{"formula": "y-Y₂Si₂O₇", "xc": "r²SCAN", "computed band gap [eV]": 6.0}
{"formula": "Y4Si3", "sg": "I-43d", "xc": "r²SCAN", "transmittance of daylight through a film 10 nm thick [%]": 32, "plasmonic quality −ε1/ε2 at 633 nm": 0.00, "reflectance at 633 nm [%]": 48, "contrast of the reflectance between polarisations at 633 nm [points]": 0, "mean ε2 of the transitions between bands from 800 to 2500 nm": 27.0, "mean absorption of a small sphere in water from 700 to 1350 nm [μm² per μm³]": 5.0}
{"formula": "Ti3NbC4", "sg": "Cmmm", "xc": "r²SCAN", "volume [Å³ per atom]": 10}
{"formula": "Ni2AlGe3", "sg": "C2221", "xc": "GGA-PBEsol", "shear modulus [GPa]": 79, "Young's modulus [GPa]": 197}
{"formula": "La3AlO6", "sg": "Cmc21", "xc": "r²SCAN+rVV10", "shear modulus [GPa]": 50, "Young's modulus [GPa]": 132}
{"formula": "ScAsTe", "sg": "Pnma, orthorhombic", "xc": "r²SCAN+rVV10", "volume [Å³ per atom]": 22}
{"formula": "MnBaTe₂(201) surface", "sg": "Pnma, orthorhombic", "xc": "r²SCAN+rVV10", "remark": "perhaps lowered by a distortion", "surface energy [J/m²]": 0.5}
{"formula": "MnLaSi", "sg": "P4/nmm, tetragonal", "xc": "Meep, on r²SCAN", "wire-grid extinction ratio at 365 nm [dB]": 24.5, "wire-grid transmittance at 365 nm [%]": 65}
{"formula": "GeSb₂O₅", "sg": "Pnma, orthorhombic", "xc": "r²SCAN+rVV10", "volume [Å³ per atom]": 13}
{"formula": "AgCdSb", "sg": "F-43m", "xc": "r²SCAN", "net moment [μB per atom]": 0.0}
{"formula": "Co₃MnSi₄", "sg": "R3, rhombohedral", "case": "gap: HSE06", "xc": "Meep, on r²SCAN", "mask's difference in best focus between two pitches [nm]": 5.5, "contrast of the mask's dense lines [%]": 97.3}
{"formula": "zircon-type CrTbO₄", "xc": "HSE06, on the structure from r²SCAN+U", "electronic permittivity": 4.07}
{"formula": "chalcopyrite CuAlS2", "sg": "I-42d", "case": "temperature: 300, mass of: Al, mass: 63.5", "xc": "Boltzmann equation in r²SCAN, with Al's mass set to 63.5", "mean lattice thermal conductivity at 300 K by the Boltzmann equation in r2SCAN, with one element's mass changed [W/(m K)]": 9.28, "lattice thermal conductivity in its best direction at 300 K by the Boltzmann equation in r2SCAN, with one element's mass changed [W/(m K)]": 9.53, "lattice thermal conductivity in its worst direction at 300 K by the Boltzmann equation in r2SCAN, with one element's mass changed [W/(m K)]": 9.16, "ratio of the best direction's lattice thermal conductivity to the worst's at 300 K by the Boltzmann equation in r2SCAN, with one element's mass changed": 1.04, "mean lattice thermal conductivity with one isotope of each element at 300 K by the Boltzmann equation in r2SCAN, with one element's mass changed [W/(m K)]": 9.32, "mean width of the phonons, as a share of their frequency, at 300 K by the Boltzmann equation in r2SCAN, with one element's mass changed [%]": 3.00}
{"formula": "Li2SnSiS4", "sg": "Cm", "xc": "r²SCANh, of the electrons alone, at long wavelengths", "birefringence": 0.318, "refractive index": 2.414}
{"formula": "CrPrTeO₆", "sg": "P3̄1c, trigonal", "xc": "r²SCAN+U", "remark": "4f moments left out", "largest atomic moment [μB]": 2.43, "magnetisation [T]": 0.00, "lead of parallel spins over the best other order [meV per magnetic atom]": -5}
{"formula": "ScGdO₃", "sg": "P6₃cm, hexagonal", "case": "temperature: 300, grain: 20", "xc": "Boltzmann equation in r²SCAN", "mean width of the phonons, as a share of their frequency, at 300 K by the Boltzmann equation in r2SCAN [%]": 1.61, "share of the lattice thermal conductivity that is tunnelling between modes at 300 K by the Boltzmann equation in r2SCAN [%]": 5.74}